First-principles data

NH₂/NH-terminated β-Si₃N₄(0001) with 6.0 NH₂ nm⁻² and 6.0 NH nm⁻², surface N atom (bonded to Si, and to W of the adsorbate; accepting an H bond from N; 0.1 Å below the adsorbate-free surface's top heavy atom) beside the adsorbed product of the step N-H* + WF6 → N-WF5* + HF, adsorbed at an areal density of 0.67/nm² | r²SCAN on r²SCAN+rVV10 geometries (remark: the product may have lower forms) | Bader atomic charge q(N) in the electronic ground state: -1.58 e | q_Bader(N) with the core hole (hole charge included): -1.30 e